## amorphous SiO2 with 4.1 OH per nm², reaction O-H* + O-Si(OH)3* → (O)2Si(OH)2* + H2O (condensation; following O-H* + SiCl4 → O-SiCl3* + HCl and then O-SiCl3* + H2O → O-SiCl2(OH)* + HCl and then O-SiCl2(OH)* + H2O → O-SiCl(OH)2* + HCl and then O-SiCl(OH)2* + H2O → O-Si(OH)3* + HCl; the grafted Si is bonded to one O of the surface), 1.45 nm² cell
HSE06-D3(BJ)//r²SCAN+rVV10 results
remark: one patch of a glass that a learned potential made
computed E$_{gap}$ (thin slab, incl. surface states, before reaction): 7.50 eV
E$_{HOMO}$ (slab, vs. vacuum, before reaction): -8.82 eV
pre-reaction slab LUMO (vs. vacuum): -1.32 eV
computed band gap of the thin slab after the reaction step (surface states included, any gas-phase product removed): 7.36 eV
highest occupied level of the slab relative to the vacuum level after the reaction and removal of any gaseous product: -9.12 eV
E$_{LUMO}$ − E$_{vac}$ of the slab after reaction, with any gaseous byproduct removed: -1.76 eV